First-principles data

Formula, Symmetry, Case, Functional, Lowest optical phonon frequency at Γ (imaginary shown as negative) [cm-1]
Hf2ZrSe6, "P-3m1, no. 164", +1.6% biaxial strain in the (0001) plane, PBE+D3(BJ), 20.70
LiLaAg2, "P4/mmm, no. 123", -, DFT-PBE, -39.01
LuScO3, P2/m, -, SevenNet-0 (machine-learned potential), 75.23
WMoSeTe3, "P3m1, no. 156", -, rev-vdW-DF2, 24.27